tetragonal WO$_{3}$ [P4/nmm, tetragonal], +1.6% biaxial strain parallel to (001); LDA; lowest Γ-point phonon frequency excluding acoustic modes (imaginary reported as negative): -239.2 cm⁻¹
orthorhombic Fe-Co-Pd-Ni compound Fe$_{2}$Co$_{3}$PdNi$_{2}$ [Pmm2, orthorhombic]; PBE; magnetic moment: 1.51 μ_B/atom
tetragonal CsGaRe$_{2}$O$_{6}$ (cesium gallium rhenium oxide) [P4/mmm, tetragonal], applied [100]–[001] shear of +1.12%; PBEsol (remark: doubtful: the run may have ended in a false, metastable or unconverged electronic or spin state); spin polarization near the Fermi level: -8.25 %; maximum local spin moment: 0.029 μ_B
AlGa3Sb4 [P-43m], -3.6% biaxial strain in the (110) plane, other dimensions held; PBE; ΔE vs. the undeformed cell: 30.83 meV atom⁻¹; mean in-plane stress σ$_{∥}$ (positive = tensile): -4.851 GPa
rhombohedral NaAg$_{4}$As$_{2}$ (sodium silver arsenide) [R$\bar{3}$m, rhombohedral]; PBEsol; volume: 19.5 Å³ per atom
orthorhombic CdSnCuO$_{3}$ (cadmium tin copper oxide) [Pmm2, orthorhombic]; r²SCAN; ρ$_{calc}$: 5.359 g/cm^3; mean distance to the closest neighbouring atom: 1.985 Å; unit cell dimension a: 3.916 Å; b-axis length: 10.90 Å; c lattice constant: 4.975 Å; mean distance between the copper site and the 4 closest atoms: 1.927 Å
cubic Rb-K-Au compound RbKAu$_{2}$ [Fm$\bar{3}$m, cubic]; PBEsol; volume: 30.9 Å³ per atom
WMoN2 [P-3m1], -4.5% uniaxial strain along [1-100]; PBE; unit cell dimension a: 2.772 Å; c lattice constant: 5.800 Å; ρ$_{calc}$: 12.86 g/cm^3; mean distance to the closest neighbouring atom: 2.170 Å; shortest Mo–X distance (X in the first shell): 2.173 Å; longest center-to-vertex distance in the Mo coordination polyhedron: 2.188 Å
monoclinic Fe-Co-Ni compound Fe$_{2}$CoNi [Cm, monoclinic], pressure: 5 GPa; PBE; unit cell dimension a: 8.317 Å; b-axis length: 2.484 Å; c lattice constant: 4.343 Å; ρ$_{calc}$: 8.607 g/cm^3; mean distance to the closest neighbouring atom: 2.462 Å; shortest Ni–X distance (X in the first shell): 2.475 Å
monoclinic LiScZr$_{2}$O$_{6}$ (lithium scandium zirconium oxide) [C2/m, monoclinic]; MACE-MPA-0 (machine-learned potential); lowest Γ-point phonon frequency excluding acoustic modes (imaginary reported as negative): 25.12 cm⁻¹
paraelectric LiNbO3 [R-3c], at 12 GPa; PBEsol; m$_{h}$* (harmonic average over directions): 0.776 m0
In4Se3S [P3m1], +2% biaxial strain in the (0001) plane; LDA; ΔE vs. the undeformed cell: 5.355 meV atom⁻¹; mean in-plane stress σ$_{∥}$ (positive = tensile): 1.491 GPa
trigonal SnSi$_{3}$ (tin silicide) [P3m1, trigonal], pressure: 3 GPa; GFN1-xTB (tight binding); volume: 23.3 Å³ per atom
orthorhombic TiNbGe$_{2}$ (titanium niobium germanide) [Amm2, orthorhombic]; LDA; density of states at the Fermi level: 0.526 states/eV per atom; ⟨v$_{F}$⟩: 5.123 10⁵ m/s
tetragonal HgZn$_{2}$SeTe$_{2}$ [I$\bar{4}$m2, tetragonal]; Stillinger-Weber (force field); elastic tensor component C$_{44}$: 27.55 GPa; polycrystalline Poisson's ratio ν (Hill average): 0.336; aggregate compressional wave velocity V$_{P}$: 3.565 km/s; transverse sound velocity v$_{t}$ of the polycrystalline aggregate: 1.772 km/s; Debye temperature from elastic constants: 194.9 K
tetragonal TaNbCN [P4/mmm, tetragonal], +2.4% biaxial strain parallel to (100); BLYP; volume: 11.9 Å³ per atom
orthorhombic Ag$_{2}$Co$_{2}$AlGaO$_{6}$ [Pmm2, orthorhombic], +2.4% biaxial strain parallel to (001); CHGNet 0.3.0 (machine-learned potential) (remark: not the ground state; doubtful: it relaxed to a cell whose proportions differ from the given one's by over 8%); ΔE vs. the undeformed cell: 7.420 meV atom⁻¹; mean in-plane stress σ$_{∥}$ (positive = tensile): 3.960 GPa
WTe$_{2}$ (tungsten telluride), nanosheet; RPBE; EA: 3.60 eV
trigonal PbSi$_{7}$C$_{8}$ [P3m1, trigonal]; SevenNet-l3i5 (machine-learned potential); ΔE$_{f}$: 0.05 eV atom⁻¹
trigonal W$_{2}$SSe$_{3}$ [P3m1, trigonal], +1.5% biaxial strain parallel to (0001), zero out-of-plane strain; GW (G0W0@PBE) (remark: doubtful); calculated electronic band gap: 1.29 eV
CsScPBr [R3m]; PBE; lowest Γ-point phonon frequency excluding acoustic modes (imaginary reported as negative): 54.88 cm⁻¹; mean electronic dielectric constant ε$_{∞}$: 6.153; static refractive index n(0) averaged over directions: 2.480
trigonal VMoS$_{3}$Se [P3m1, trigonal], cell parameters taken from NbMoS$_{3}$Se; r2SCAN+rVV10; density of states N(E) averaged over approximately E$_{F}$ ± 0.2 eV: 0.093 states/eV per atom; spin polarization near the Fermi level: -45.87 %; maximum local spin moment: 1.041 μ_B
hexagonal CdO (cadmium oxide) [P6$_{3}$/mmc, hexagonal]; PBEsol; elastic tensor component C$_{44}$: 12.29 GPa
rock-salt PbSe, -2% strain applied along the [111] axis; HSE06@PBE; calculated electronic band gap: 0.57 eV; vs expt.: unstrained PbSe (Fm-3m): band gap = 0.28 eV (300 K, direct)